Calculated properties

[RPBE] 2H-Se2W, oxygen–hydrogen complex (O_Se–H_i), 2H polytype, at the measured lattice, charge +1, C3v symmetry, local vibrational mode: the 3rd highest of 4: harmonic vibrational frequency = 457 1/cm
[r2SCAN+rVV10] bare Ru(0001), loss peak (mostly the wag of CH2 bonded to C and three Ru) in the infrared difference spectrum (after less before, reacting groups only, field normal to the surface, 20 cm-1 line width) of the step Et* → CH2=CH2* + H* (earlier: Et is adsorbed alone), 1.0 nm² cell (remark: not checked against measurements; the product may have lower forms): lost infrared intensity, normalised to one cell and quoted for a single line of matching height = 1.9 km/mol
[DFT-LDA] perovskite BaZrO3 with 1 Y for Zr and 1 interstitial H in 8 formula units, lowest arrangement found, stress-free, space group P1, pseudocubic axes a ≤ b ≤ c (remark: not checked against measurements; the cell is polar, so this may be a frozen ferroelectric's response; includes local shifts around the defects): ionic polarization calculated from formal charges = 2.7 μC cm⁻²
[a mean-field microkinetic model on RPBE//rev-vdW-DF2 (worse than guessing on published processes)] thermal ALD of MoSi2 on Si-terminated hexagonal MoSi2(10-11) from Mo(N(CH3)2)4, then Si2Cl6, then H2, doses: 10 Pa for 2 s then 100 Pa for 10 s then 100 Pa for 10 s, with 5 s purges (remark: this model missed its lab check; growth from the precursor alone may be false; the model has no sink for the precursor's carbon, so any that stays limits growth; saturation is unsure, as dense layers rebuild the surface; no growth of MoSi2; that may be false, as this functional puts deposition too far uphill): net areal density of Mo atoms added per cycle at 400 °C = 0.00 atoms/nm², net areal density of Si atoms added per cycle at 400 °C = 0.00 atoms/nm²
[HSE] A-type La2O3, substitutional tin on the lanthanum site (SnLa), spin magnetic moments of 0 and 1 μB in charge states -1 and -2, respectively, metastable in charge state -1 (remark: one charge is never the lowest (negative U); one vibration describes it poorly; the host also self-traps holes; such values missed their lab check): emission FWHM at 0 K for hole capture in charge state -2 = 0.39 eV
[r2SCAN+rVV10] BPSG dielectric containing three boron and two phosphorus atoms per 14 silicon atoms (represented by Si28B6P4O75), reaction Si-O + H2S → Si-SH + H-O of one molecule with one Si-O bond, one bond selected for low ETS, r = 1.62 Å, CN(attacked Si) = 4 O, CN(leaving O) = 2 Si, θ(Si–O–Si) = 144° (remark: not checked against measurements; the glass is a bond-switching model): relative energy ΔE of the reactant complex (free gas + empty glass = 0) = -0.33 eV
[RPBE//rev-vdW-DF2] SiH4(ad) → SiH3(ad) + H(ad) on Co/Si-terminated CoSi(100) precovered with CO at 3.4 × 10¹⁴ cm⁻², supercell area of 1.17 nm²: reverse activation barrier from the separately adsorbed products = 0.42 eV, apparent activation barrier, referenced to the gas-phase reactant = -0.38 eV
[HSE06 ΔSCF on r2SCAN+rVV10 geometries] silanol-terminated SiO2 (α-cristobalite, (101) face) with 4.9 single ≡Si–OH sites per nm², C atom (in C2H6Ga; bonded to 3 H and C) of the adsorbed product of the step O-GaEt2* → O-GaHEt* + CH2=CH2 (earlier: GaEt3 binds at O-H and loses Et as C2H6), θ = 0.61 nm⁻² (remark: not checked against measurements; the product may have lower forms): C 1s chemical shift ΔEb against C with 3 H and one C as neighbours in triethylgallium vapour = -0.41 eV
[PW6B95-D3(BJ)//ωB97X-D3(BJ)] gas-phase activation of H2S by Rh(acac)(CO) to give the oxidative-addition product RhH(acac)(SH)(CO), acac: acetylacetonate (remark: the same calculation in ωB97M-V missed its lab check on activation energies): activation enthalpy at 298 K relative to the separated reactants on the singlet surface = -98.3 kJ mol⁻¹
[HSE06 on r2SCAN geometries] amorphous InGaO_x (In/Ga = 2/1), O atom (bonded to 2 In and 1 Ga; 3.08 Å from the defect) at an O vacancy (charge +2; the missing O was bonded to 2 In and 1 Ga; nearest metals In at 2.0 Å, In at 2.1 Å, Ga at 2.4 Å, In at 2.9 Å and Ga at 3.4 Å) (remark: such values missed their lab check; a learned potential made the glass; includes a lasting rearrangement of the glass): ¹⁷O C_Q = 6.19 MHz
[HISS] m-O2Zr, interstitial oxygen (O_i), total magnetization (μB): 0 for q = 0, 1 for q = -1 (remark: a lower electronic state was found; one charge is never the lowest (negative U); from an extrapolated curve; such values missed their lab check): structural relaxation energy of the q = -1 state from the atomic positions of the q = 0 state = 4.28 eV
[ωB97X-D3(BJ)] reactant complex of the gas-phase oxidative addition Rh(EtCp)(CO) + PH3 → RhH(EtCp)(PH2)(CO), multiplicity: singlet: ΔS(298 K, 1 bar) relative to separated reactants = -157.4 J/(mol K), Σq_Hirshfeld (atoms of reactant 1) = -0.11 e
[HSE06-D3//r2SCAN+rVV10] bare Si(111)-(2×2) with adatoms and rest atoms, with adsorbed BCl3, molecular adsorption, coverage 0.65 nm⁻² (remark: the same calculation in r2SCAN+rVV10 missed its lab check; at best metastable, as a reacted form is lower in r2SCAN+rVV10): E_ads (negative for stable adsorption) = -1.56 eV
[r²SCAN] amorphous Ga2O3, O atom (bonded to 3 Ga; 3.12 Å from the defect) at an O vacancy (charge +2; the missing O was bonded to 3 Ga; nearest metals Ga at 2.1 Å, Ga at 2.2 Å, Ga at 3.0 Å, Ga at 3.1 Å and Ga at 3.3 Å) (remark: such values missed their lab check; a learned potential made the glass; the sign means little, as η is near 1): ¹⁷O C_Q = 4.69 MHz, asymmetry parameter of the nuclear quadrupole interaction = 1
[r2SCAN+rVV10] lithium and vanadium co-doped AlN, hexagonal BN-like polymorph with planarity enforced, 8.33% and 8.33% of cation sites respectively, zero pressure, one Al40Li4V4N48 SQS: volume/cation = 19.60 Å^3, c/a = 1.263
[r2SCAN+rVV10] free-standing (010) slab of polar orthorhombic (Pca21) HfO2 with 6 cation layers, polar axis c, 2×1 cell, bare, doped with 2 La for Hf and 1 O vacancy per 53 Å² cell, dopants in the second cation layer at the face with the higher vacuum level before doping (remark: not checked against measurements; the k-mesh can miss a band edge): IE at the face with the higher vacuum level in the undoped film = 7.71 eV, IE on the side of the slab with the lower vacuum level before doping = 8.14 eV, electron affinity at the face with the higher vacuum level before doping = 3.34 eV, EA on the side with the lower vacuum level before dopant incorporation = 3.77 eV, computed bandgap (counting any surface states) = 4.37 eV